First-principles data

[r²SCAN+rVV10] C8H20BNaO4 [P21212]: bandgap pressure coefficient αP = 173 meV/GPa, calculated hydrostatic deformation potential of the gap (dE_g/dlnV) = -1.60 eV, calculated logarithmic volume derivative of the minimum direct bandgap = -1.59 eV, bulk modulus = 9.2 GPa
[r²SCAN] Al3O7P [R3m]: bandgap pressure coefficient αP = 45.6 meV/GPa, calculated hydrostatic deformation potential of the gap (dE_g/dlnV) = -8.57 eV, calculated logarithmic volume derivative of the minimum direct bandgap = -7.85 eV, bulk modulus = 188 GPa
[r²SCAN+U] brownmillerite (AlFeCa2O5): bandgap pressure coefficient αP = -5.7 meV/GPa, calculated hydrostatic deformation potential of the gap (dE_g/dlnV) = 0.80 eV, calculated logarithmic volume derivative of the minimum direct bandgap = 0.98 eV, volume scaling exponent of the magnetic moment = 0.07, bulk modulus = 142 GPa
[r²SCAN+U] MnCsHP3O10 [C2]: bandgap pressure coefficient αP = 33.1 meV/GPa, calculated hydrostatic deformation potential of the gap (dE_g/dlnV) = -1.95 eV, volume scaling exponent of the magnetic moment = 0.14, bulk modulus = 58.9 GPa
[r²SCAN] TiEuLiO4 [Pbcm]: bandgap pressure coefficient αP = 14.3 meV/GPa, calculated hydrostatic deformation potential of the gap (dE_g/dlnV) = -1.48 eV, calculated logarithmic volume derivative of the minimum direct bandgap = -1.48 eV, volume scaling exponent of the magnetic moment = 0.09, bulk modulus = 103 GPa
[r²SCAN+U] Cr2Fe3Si3O12 [Cc]: bandgap pressure coefficient αP = -11.1 meV/GPa, calculated hydrostatic deformation potential of the gap (dE_g/dlnV) = 1.87 eV, calculated logarithmic volume derivative of the minimum direct bandgap = 1.82 eV, volume scaling exponent of the magnetic moment = 0.02, bulk modulus = 169 GPa
[r²SCAN+U] CrSrO3 [P21/m]: bandgap pressure coefficient αP = 2.5 meV/GPa, calculated hydrostatic deformation potential of the gap (dE_g/dlnV) = -0.40 eV, calculated logarithmic volume derivative of the minimum direct bandgap = -0.40 eV, volume scaling exponent of the magnetic moment = 0.50, bulk modulus = 159 GPa; vs measured: CrSrO3 (perovskite, Pm-3m): bulk modulus 178 GPa (298 K, high-pressure x-ray diffraction)
[r²SCAN] Re2CaSr3N6 [P-3m1]: bandgap pressure coefficient αP = -58.1 meV/GPa, calculated hydrostatic deformation potential of the gap (dE_g/dlnV) = 4.37 eV, calculated logarithmic volume derivative of the minimum direct bandgap = 4.52 eV, bulk modulus = 75.2 GPa
[r²SCAN+rVV10] C14H9ClN2O2S [P-1]: bandgap pressure coefficient αP = -104 meV/GPa, calculated hydrostatic deformation potential of the gap (dE_g/dlnV) = 1.31 eV, calculated logarithmic volume derivative of the minimum direct bandgap = 1.29 eV, bulk modulus = 12.6 GPa
[r²SCAN] Na3K2P3O10 [C2/c]: bandgap pressure coefficient αP = 74.5 meV/GPa, calculated hydrostatic deformation potential of the gap (dE_g/dlnV) = -3.15 eV, calculated logarithmic volume derivative of the minimum direct bandgap = -3.15 eV, bulk modulus = 42.3 GPa
[r²SCAN+rVV10] Zn(HSeO3)2·2H2O [P21/c]: bandgap pressure coefficient αP = 10.0 meV/GPa, calculated hydrostatic deformation potential of the gap (dE_g/dlnV) = -0.24 eV, bulk modulus = 23.7 GPa
[r²SCAN+U] V2(PO4)(P2O7) [P-1]: bandgap pressure coefficient αP = -5.8 meV/GPa, calculated hydrostatic deformation potential of the gap (dE_g/dlnV) = 0.49 eV, calculated logarithmic volume derivative of the minimum direct bandgap = 0.58 eV, volume scaling exponent of the magnetic moment = 0.17, bulk modulus = 83.8 GPa
[r²SCAN+rVV10] C13H11NO5 [P-1]: bandgap pressure coefficient αP = -191 meV/GPa, calculated hydrostatic deformation potential of the gap (dE_g/dlnV) = 2.46 eV, calculated logarithmic volume derivative of the minimum direct bandgap = 2.66 eV, bulk modulus = 12.9 GPa
[r²SCAN] TiCa7N6 [Ibam]: bandgap pressure coefficient αP = 24.9 meV/GPa, calculated hydrostatic deformation potential of the gap (dE_g/dlnV) = -2.25 eV, bulk modulus = 90.3 GPa
[r²SCAN] LaBiO2S [P3m1]: bandgap pressure coefficient αP = -7.5 meV/GPa, calculated hydrostatic deformation potential of the gap (dE_g/dlnV) = 0.78 eV, calculated logarithmic volume derivative of the minimum direct bandgap = -1.58 eV, bulk modulus = 104 GPa
[r²SCAN] Nd3NS3 [Pnma] (remark: 4f levels left out): bandgap pressure coefficient αP = -86.3 meV/GPa, calculated hydrostatic deformation potential of the gap (dE_g/dlnV) = 4.92 eV, calculated logarithmic volume derivative of the minimum direct bandgap = 4.92 eV, bulk modulus = 57.0 GPa
[r²SCAN+rVV10] N2O4IF5 [P-1]: bandgap pressure coefficient αP = 64.5 meV/GPa, calculated hydrostatic deformation potential of the gap (dE_g/dlnV) = -1.05 eV, calculated logarithmic volume derivative of the minimum direct bandgap = -1.19 eV, bulk modulus = 16.3 GPa
[r²SCAN] MgEuH4 [Cmc21]: bandgap pressure coefficient αP = -41.1 meV/GPa, calculated hydrostatic deformation potential of the gap (dE_g/dlnV) = 1.70 eV, calculated logarithmic volume derivative of the minimum direct bandgap = 1.15 eV, volume scaling exponent of the magnetic moment = 0.01, bulk modulus = 41.3 GPa
[r²SCAN] BiY3O7 [Cmcm]: bandgap pressure coefficient αP = 24.6 meV/GPa, calculated hydrostatic deformation potential of the gap (dE_g/dlnV) = -3.87 eV, calculated logarithmic volume derivative of the minimum direct bandgap = -4.06 eV, bulk modulus = 157 GPa
[r²SCAN] Ba3Y2O5Cl2 [I4/mmm]: bandgap pressure coefficient αP = -15.3 meV/GPa, calculated hydrostatic deformation potential of the gap (dE_g/dlnV) = 1.06 eV, calculated logarithmic volume derivative of the minimum direct bandgap = 1.02 eV, bulk modulus = 69.4 GPa
[r²SCAN] Rh2ZnO4 spinel: bandgap pressure coefficient αP = 10.6 meV/GPa, calculated hydrostatic deformation potential of the gap (dE_g/dlnV) = -2.13 eV, calculated logarithmic volume derivative of the minimum direct bandgap = -2.02 eV, bulk modulus = 201 GPa
[r²SCAN+rVV10] C15H15FN2OS [Cc]: bandgap pressure coefficient αP = -138 meV/GPa, calculated hydrostatic deformation potential of the gap (dE_g/dlnV) = 1.64 eV, calculated logarithmic volume derivative of the minimum direct bandgap = 1.84 eV, bulk modulus = 11.9 GPa
[r²SCAN+U] WMn3O6 [R-3]: bandgap pressure coefficient αP = -28.9 meV/GPa, calculated hydrostatic deformation potential of the gap (dE_g/dlnV) = 3.94 eV, calculated logarithmic volume derivative of the minimum direct bandgap = 3.82 eV, volume scaling exponent of the magnetic moment = 0.09, bulk modulus = 136 GPa
[r²SCAN] YCaSe2F [P4/nmm]: bandgap pressure coefficient αP = -42.9 meV/GPa, calculated hydrostatic deformation potential of the gap (dE_g/dlnV) = 2.68 eV, calculated logarithmic volume derivative of the minimum direct bandgap = 2.96 eV, bulk modulus = 62.4 GPa